First-principles data

Calculations on one Ne atom on defective freestanding ML h-BN (single V_N) (the relaxed defect's two sides differ, and one is called the upper) with transition-state theory on r2SCAN+rVV10 (remark: not checked against measurements; rough, by a factor of ten or more; no tunnelling) yield a log10 of the number of permeation-barrier crossings per pore per second from feed gas at 1 bar and 25 °C of -96.3, a per-pore permeation prefactor as log₁₀(A/s⁻¹), from the free gas at 25 °C and 1 bar of 5.3, a log10 of the number of permeation-barrier crossings per pore per second from feed gas at 1 bar and 400 °C of -39.3 and a per-pore permeation prefactor as log₁₀(A/s⁻¹), from the free gas at 400 °C and 1 bar of 5.7. Calculations on one NH3 molecule on freestanding N-doped porous graphene (pore of one missing six-atom ring, 6 substitutional N atoms at the rim) with transition-state theory on r2SCAN+rVV10 (remark: not checked against measurements; rough, by a factor of ten or more; no tunnelling) yield a log10 of the number of permeation-barrier crossings per pore per second from feed gas at 1 bar and 25 °C of 3.4, a per-pore permeation prefactor as log₁₀(A/s⁻¹), from the free gas at 25 °C and 1 bar of 3.5, a log10 of the number of permeation-barrier crossings per pore per second from feed gas at 1 bar and 400 °C of 4.2 and a per-pore permeation prefactor as log₁₀(A/s⁻¹), from the free gas at 400 °C and 1 bar of 4.3.